Calculated properties

formula	symmetry	system	method	remark	result
RhIr5Al6	P4/mmm, tetragonal	-	MACE-MPA-0 (machine-learned potential)	-	elastic stiffness c44 130.9 GPa; νH 0.311; aggregate compressional wave velocity VP 5.657 km s⁻¹; shear sound speed (polycrystalline) 2.963 km s⁻¹; ΘD (elastic) 413.2 K
MgZnS2	P-4m2, tetragonal	-	PBEsol	-	frequency of the lowest Γ-point optical mode (negative values denote imaginary frequencies) 97.55 cm-1; average electronic part of the relative permittivity 5.021; orientationally averaged refractive index in the long-wavelength limit 2.241; extraordinary minus ordinary refractive index -0.034
CrSi4NbN6	P-3m1, trigonal	-	PET-OMat-S (machine-learned potential)	-	cell volume per atom 9 Å3/atom
Heusler ZnCo2Ge	-	constrained to the MnCo2Ge lattice	PBEsol	-	average nearest-neighbor distance 2.448 Å; Zn-site bond length averaged over the 8 nearest neighbours 2.448 Å
ScGaO3	R3c, rhombohedral	-	GW (G0W0 from PBE)	-	theoretical bandgap energy 5.6 eV
GeSi2O6	C2	-0.8% uniaxial strain along [001]	PBEsol	doubtful	hole effective mass (harmonic mean over directions) 3.227 m₀
Mg6SSe5	R3, rhombohedral	-	SevenNet-l3i5 (machine-learned potential)	without LO-TO splitting	maximum zone-center phonon frequency (no LO-TO splitting) 304 cm-1
Hf3ZrC2N2	Pm, monoclinic	-	RPBE	-	electronic DOS in a window of about ±0.2 eV centered on the Fermi energy 0.245 states/eV per atom
ZnLu2O4	I4/mmm, tetragonal	-	AM05	doubtful: it includes the strain energy of another functional's geometry	formation energy -2.6 eV/atom
Al4As3Sb	R3m	-	PET-OMAD-S (machine-learned potential)	without LO-TO splitting	maximum zone-center phonon frequency (no LO-TO splitting) 362 cm-1
Be4Se3S5	P1, triclinic	-	LDA	-	cell volume per atom 18 Å3/atom
cubic spinel zinc indate	-	-	r2SCAN	-	cell volume per atom 13 Å3/atom